{"compound": "VTaZnO₆", "space_group": "Cm", "method": "MN12-SX", "theoretical band gap [eV]": 3.78}